First-principles data

Compound, System, Functional, Remark, Result
the reaction Si2H6* → SiH3SiH2* + H* on Si-terminated IrSi(011) (axes b < a < c), -, rev-vdW-DF2, not checked against measurements; an adsorbate has partly split, reaction energy (each species adsorbed separately) -2.05 eV
P21/c monoclinic HfO₂ with cation-site Al (3.12%) and anion-site F (1.56%), "zero pressure, one Hf₃₁AlO₆₃F SQS", r2SCAN+rVV10, not checked against measurements, energy relative to the polar Pca21 phase -43.6 meV per formula unit
an isolated pair of neutral Sc and Bi atoms, "lowest electronic state found, head-on collision, by centre-of-mass energy", scalar-relativistic LDA, not checked against measurements, distance of closest approach (at 300 eV) 0.899 Å; distance of closest approach (at 1000 eV) 0.650 Å; distance of closest approach (at 3000 eV) 0.4605 Å
bare C54-TiSi2(001), "surface Ti atom (bonded to 2 H and 8 Si; level with the adsorbate-free surface's top heavy atom) beside intact adsorbed H2, coverage 0.64 per nm²", r2SCAN+rVV10, "the thin slab distorts; the surface is metastable, as it has a lower form", shortest bond length Ti-H 2.03 Å; longest bond length Ti-H 2.04 Å; shortest bond length Ti-Si 2.53 Å; longest bond length Ti-Si 2.86 Å